Ba9Sn11O30 in No. 1 was studied in r2SCAN meta-GGA, where its donor level depth EC − ED (hydrogenic model) equals 8.2 meV, its effective Bohr radius of a hydrogenic donor equals 41.3 Å and its static dielectric constant for point-charge screening equals 21.3.

B2Po2O7 in No. 12 was studied in DFT (PBEsol), where its donor level depth EC − ED (hydrogenic model) equals 32.6 meV, its effective Bohr radius of a hydrogenic donor equals 9.2 Å, its shallow-acceptor binding energy (hydrogenic effective-mass model) equals 26.6 meV, its hydrogenic acceptor radius equals 11.6 Å and its static dielectric constant for point-charge screening equals 23.3.

Within r2SCAN+rVV10, NaLiBi2Se4 in No. 10 is found to have a donor level depth EC − ED (hydrogenic model) of 0.5 meV, an effective Bohr radius of a hydrogenic donor of 153.9 Å and a static dielectric constant for point-charge screening of 101.8.

Y2MgHfS6 in No. 14 was studied in r2SCAN meta-GGA, where its donor level depth EC − ED (hydrogenic model) equals 50.8 meV, its effective Bohr radius of a hydrogenic donor equals 6.9 Å and its static dielectric constant for point-charge screening equals 20.3.

Na3PO3S in No. 161 was studied in r2SCAN meta-GGA, where its donor level depth EC − ED (hydrogenic model) equals 234.62 meV, its effective Bohr radius of a hydrogenic donor equals 5.6 Å and its static dielectric constant for point-charge screening equals 5.9.

Within r2SCAN meta-GGA, ZnHfO3 in No. 148 is found to have a donor level depth EC − ED (hydrogenic model) of 19.3 meV, an effective Bohr radius of a hydrogenic donor of 18.8 Å and a static dielectric constant for point-charge screening of 19.6.

Na3GeTe3 in No. 14 was studied in r2SCAN+rVV10, where its donor level depth EC − ED (hydrogenic model) equals 61.42 meV, its effective Bohr radius of a hydrogenic donor equals 9.9 Å and its static dielectric constant for point-charge screening equals 12.4.

ordered Mg0.5Cd0.5As2 in No. 7 was studied in r2SCAN meta-GGA, where its donor level depth EC − ED (hydrogenic model) equals 66.9 meV, its effective Bohr radius of a hydrogenic donor equals 9.8 Å and its static dielectric constant for point-charge screening equals 10.8.

Within r2SCAN meta-GGA, defect chalcopyrite HgGa2S4 is found to have a donor level depth EC − ED (hydrogenic model) of 26.32 meV, an effective Bohr radius of a hydrogenic donor of 24.4 Å and a static dielectric constant for point-charge screening of 11.2.

Within r2SCAN meta-GGA, CdZnInAlAs2S2 in No. 4 is found to have a donor level depth EC − ED (hydrogenic model) of 15.9 meV, an effective Bohr radius of a hydrogenic donor of 42.3 Å and a static dielectric constant for point-charge screening of 10.7.

Within r2SCAN meta-GGA, LiAlC in R-3m is found to have a donor level depth EC − ED (hydrogenic model) of 34.5 meV, an effective Bohr radius of a hydrogenic donor of 17.7 Å and a static dielectric constant for point-charge screening of 11.7.

CaMgInSiAs in No. 156 was studied in r2SCAN meta-GGA, where its donor level depth EC − ED (hydrogenic model) equals 15.6 meV, its effective Bohr radius of a hydrogenic donor equals 21.2 Å and its static dielectric constant for point-charge screening equals 20.2.

Within r2SCAN meta-GGA, Na2MgRuH6 in No. 225 is found to have a donor level depth EC − ED (hydrogenic model) of 93.13 meV, an effective Bohr radius of a hydrogenic donor of 7.7 Å and a static dielectric constant for point-charge screening of 10.2.

Mg2Hg2TeSe3 in No. 5 was studied in r2SCAN+rVV10, where its donor level depth EC − ED (hydrogenic model) equals 11.7 meV, its effective Bohr radius of a hydrogenic donor equals 47.5 Å and its static dielectric constant for point-charge screening equals 13.0.

Within r2SCAN meta-GGA, SrGe6N8 in No. 44 is found to have a donor level depth EC − ED (hydrogenic model) of 70.17 meV, an effective Bohr radius of a hydrogenic donor of 6.3 Å and a static dielectric constant for point-charge screening of 17.5.

HgZn4TeSe4 in No. 44 was studied in r2SCAN+rVV10, where its donor level depth EC − ED (hydrogenic model) equals 9.3 meV, its effective Bohr radius of a hydrogenic donor equals 64.6 Å and its static dielectric constant for point-charge screening equals 12.0.